First-principles data

Within HSE, a Pb dopant on a Sb site (PbSb) in SrZn3Sb3 (R-3) (1/12 substitution) is found to have a near-Fermi-level density of states (DOS, window half-width ≈ 0.4 eV) of 0.294 states/eV per atom. Within r2SCAN+rVV10, a Re dopant on a Mn site (ReMn) in Sc3Zr3MnSb2 (P-62m) (dopant: Re, 25%) is found to have a near-Fermi-level density of states (DOS, window half-width ≈ 0.4 eV) of 0.839 states/eV per atom, a spin polarization ratio near the Fermi energy of 25.36 %, a total spin magnetic moment of the cell of 8.249 Bohr magnetons and a highest spin moment of any atom of 3.178 Bohr magnetons. Within HSE, a Pb dopant on a Sn site (PbSn) in Ca5Sn2Sb (Fmmm) (1/8 substitution) is found to have a near-Fermi-level density of states (DOS, window half-width ≈ 0.4 eV) of 0.247 states/eV per atom. Within r²SCAN, a neutral Pd-site vacancy (VPd) (site 2 of 5) in MgSc3Pd12 (P4/mmm) (32-atom supercell) is found to have a near-Fermi-level density of states (DOS, window half-width ≈ 0.4 eV) of 0.664 states/eV per atom. A neutral Cu-site vacancy (VCu) (next to 8 Cu, 2 Pd and 2 Pt) in PtPdCu6 (P4/mmm) (32-atom supercell) was studied in r2SCAN+SOC, where its near-Fermi-level density of states (DOS, window half-width ≈ 0.4 eV) equals 0.415 states/eV per atom. Within BEEF-vdW, a Ti dopant on an Y site (TiY) in YRuCu (C2/m) (1/12 substitution) is found to have a near-Fermi-level density of states (DOS, window half-width ≈ 0.4 eV) of 0.731 states/eV per atom. Within r²SCAN, CoFeNiO4 (Imma) is found to have a near-Fermi-level density of states (DOS, window half-width ≈ 0.4 eV) of 0.140 states/eV per atom, a spin polarization ratio near the Fermi energy of -34.25 % and a highest spin moment of any atom of 3.784 Bohr magnetons. Within GGA-PBEsol, a neutral La-site vacancy (VLa) (next to 3 Sb and 3 Te) in La6BiSb3Te2 (P-1) (36-atom supercell) is found to have a near-Fermi-level density of states (DOS, window half-width ≈ 0.4 eV) of 0.297 states/eV per atom. Within LDA, A-site-ordered perovskite NaCu3V4O12 is found to have a near-Fermi-level density of states (DOS, window half-width ≈ 0.4 eV) of 0.353 states/eV per atom. Neutral antisite Zn on the Ga sublattice (ZnGa) in Sc4RhZnGa2 (R-3m) (32-atom supercell) was studied in GGA-PBEsol, where its near-Fermi-level density of states (DOS, window half-width ≈ 0.4 eV) equals 0.560 states/eV per atom. Hf2Ta4C5 (C2/m) was studied in r2SCAN+rVV10, where its near-Fermi-level density of states (DOS, window half-width ≈ 0.4 eV) equals 0.295 states/eV per atom. Within r²SCAN, a neutral La-site vacancy (VLa) in La4AgGa (P4/mcc) (24-atom supercell) is found to have a near-Fermi-level density of states (DOS, window half-width ≈ 0.4 eV) of 1.139 states/eV per atom. An Ag dopant on a Pd site (AgPd) in PdAu2Sn3 (R-3c) (1/4 substitution) was studied in r²SCAN, where its near-Fermi-level density of states (DOS, window half-width ≈ 0.4 eV) equals 0.341 states/eV per atom. Within HISS, neutral antisite Hg on the In sublattice (HgIn) (site 1 of 3) in In4HgSe3 (Pmn2_1) (32-atom supercell) is found to have a near-Fermi-level density of states (DOS, window half-width ≈ 0.4 eV) of 0.217 states/eV per atom. Within LAK, MoWTi4Al6 (Cm) is found to have a near-Fermi-level density of states (DOS, window half-width ≈ 0.4 eV) of 0.643 states/eV per atom. An Ag dopant on a Ni site (AgNi) (site 1 of 2) in Hf2ZrNi2Si3 (C2/m) (1/12 substitution) was studied in HSE12s, where its near-Fermi-level density of states (DOS, window half-width ≈ 0.4 eV) equals 0.363 states/eV per atom. Sc12TiIn3 (P4/mmm) was studied in vdW-DF3-opt2, where its near-Fermi-level density of states (DOS, window half-width ≈ 0.4 eV) equals 1.455 states/eV per atom. Within r²SCAN, neutral antisite Zn on the Ta sublattice (ZnTa) in Ta2MoZn (P4/mmm) (32-atom supercell) is found to have a near-Fermi-level density of states (DOS, window half-width ≈ 0.4 eV) of 0.553 states/eV per atom. Within r²SCAN, Pd4Si (Fdd2) is found to have a near-Fermi-level density of states (DOS, window half-width ≈ 0.4 eV) of 0.446 states/eV per atom. YVGe (P4/nmm) was studied in r²SCAN, where its near-Fermi-level density of states (DOS, window half-width ≈ 0.4 eV) equals 0.571 states/eV per atom, its spin polarization ratio near the Fermi energy equals 19.27 % and its highest spin moment of any atom equals 0.212 Bohr magnetons. A La dopant on a Ti site (LaTi) in C15 TiCo2 (1/8 substitution) was studied in GGA-PBEsol, where its near-Fermi-level density of states (DOS, window half-width ≈ 0.4 eV) equals 1.355 states/eV per atom. A Ti dopant on a Ta site (TiTa) in TaIr5Al4 (P4/mmm) (1/4 substitution) was studied in MS-B86bl (remark: doubtful), where its near-Fermi-level density of states (DOS, window half-width ≈ 0.4 eV) equals 0.223 states/eV per atom. FeCo4Pt5 (Pmmm) was studied in r2SCAN-L, where its near-Fermi-level density of states (DOS, window half-width ≈ 0.4 eV) equals 0.924 states/eV per atom, its spin polarization ratio near the Fermi energy equals -57.77 % and its highest spin moment of any atom equals 3.002 Bohr magnetons. Within HSE, UWB4 (Cmmm) is found to have a near-Fermi-level density of states (DOS, window half-width ≈ 0.4 eV) of 0.262 states/eV per atom, a spin polarization ratio near the Fermi energy of -8.51 % and a highest spin moment of any atom of 1.551 Bohr magnetons. Within LDA, neutral O in an interstitial position (O_i) in TaW4N5 (Cm) (30-atom supercell) is found to have a near-Fermi-level density of states (DOS, window half-width ≈ 0.4 eV) of 0.382 states/eV per atom. A Sb dopant on an Ir site (SbIr) in B2 IrAl (Pm-3m) (1/16 substitution) was studied in HSE, where its near-Fermi-level density of states (DOS, window half-width ≈ 0.4 eV) equals 0.236 states/eV per atom. A Cl dopant on a N site (ClN) in MoN (P6_3/mmc) (dopant: Cl, 6.25%) was studied in r²SCAN, where its near-Fermi-level density of states (DOS, window half-width ≈ 0.4 eV) equals 0.459 states/eV per atom. Within HSE, a neutral N-on-C antisite in Ti6CN (P-31c) (48-atom cell) (remark: doubtful: the average over energy may be far from the value at the Fermi level itself, and can even change the other way) is found to have a near-Fermi-level density of states (DOS, window half-width ≈ 0.4 eV) of 0.526 states/eV per atom. MgHf2In3 (P4/mmm) was studied in WC, where its near-Fermi-level density of states (DOS, window half-width ≈ 0.4 eV) equals 0.549 states/eV per atom. Ti4ZnAl11 (P4mm) was studied in MS1, where its near-Fermi-level density of states (DOS, window half-width ≈ 0.4 eV) equals 0.345 states/eV per atom. Within HSE, CaTaGe (P4/nmm) is found to have a near-Fermi-level density of states (DOS, window half-width ≈ 0.4 eV) of 0.444 states/eV per atom. A neutral Al-site vacancy (VAl) in MnCo2Al (P4/mmm) (32-atom supercell) was studied in GGA-PBEsol, where its near-Fermi-level density of states (DOS, window half-width ≈ 0.4 eV) equals 0.902 states/eV per atom, its spin polarization ratio near the Fermi energy equals 42.45 %, its total spin magnetic moment of the cell equals 30.37 Bohr magnetons and its highest spin moment of any atom equals 2.689 Bohr magnetons.